Simulation summary

r2SCAN run on Ti2Ge3Si (C2221) (remark: +1.46 eV on another face) finished: hydrogen adsorption energy minus chlorine adsorption energy with the r2SCAN meta-GGA functional = 1.72 eV
r2SCAN run on NiCu4Ge (P2_1/m, #11), slab: large (remark: +0.86 eV and +0.72 eV on other faces) finished: hydrogen adsorption energy minus chlorine adsorption energy with the r2SCAN meta-GGA functional = 0.50 eV